First-principles data

r2SCAN+U, with Eu²⁺ and U = 5 eV run on EuH2B2O3 (space group P6_3cm) finished: band gap with the 4f electrons by r2SCAN+U = 3.82 eV
r2SCAN+U, with Eu²⁺ and U = 5 eV run on EuSO4 (space group P4/n) finished: band gap with the 4f electrons by r2SCAN+U = 3.57 eV
r2SCAN+U, with Eu²⁺ and U = 5 eV run on LiEuF3 (space group R-3c) finished: band gap with the 4f electrons by r2SCAN+U = 3.80 eV